DFT results

gas-phase reaction SnF4(py) → SnF4 + pyridine, py: pyridine by a collision-limit estimate on r2SCAN-D4//PBE0-D3(BJ) (remark: not checked against measurements) -> log10 of an upper bound on the high-pressure rate constant in s⁻¹ (200 °C) 3.6, log10 of an upper bound on the high-pressure rate constant in s⁻¹ (300 °C) 6.1, log10 of an upper bound on the high-pressure rate constant in s⁻¹ (400 °C) 7.8
water molecule taken up intact or as two OH groups by an amorphous oxide of indium, gallium and zinc in the atomic ratio 4:2:3, at a site beside a void where it rests at charge 0 as two hydroxyls, with O bonded to In at 2.21 Å, In at 2.24 Å, Zn at 2.44 Å, and O bonded to In at 2.17 Å, In at 2.21 Å by DD-PBE0 (remark: a learned potential made the glass; not checked against measurements, and a related check on crystals missed; one site in one model) -> energy as two hydroxyls less that as the whole molecule -0.37 eV